DFT results

compound, symmetry, system, functional, remark, result
tetragonal Bi2O2Se, "I4/mmm, no. 139", -, r²SCAN, -, median of the optical transition energies 4.197 eV
rocksaline MoMgN2, -, +4.5% shear strain between [11-20] and [0001], r²SCAN, -, median of the optical transition energies 4.849 eV; ΔE vs. the undeformed cell 11.19 meV per atom; shear stress component 8.222 GPa
thortveitite-type Sc2Ge2O7, -, at 3 GPa, BEEF-vdW, -, median of the optical transition energies 8.266 eV
orthorhombic InS, "Pnnm, no. 58", -, r²SCAN, -, median of the optical transition energies 4.637 eV
monoclinic CdPbSn4Se6, "C2/m, no. 12", -, r²SCAN, -, median of the optical transition energies 2.257 eV
monoclinic ZnMgGeO4, "Cm, no. 8", -, GGA-PBEsol, -, median of the optical transition energies 9.001 eV
NaZnI3, C2/m, -, r²SCAN+rVV10, -, median of the optical transition energies 6.811 eV
trigonal LaNa3As2, "P-3m1, no. 164", -, evGW0@r²SCAN, doubtful: the result may have an error that comes from the set-up or the analysis, median of the optical transition energies 4.361 eV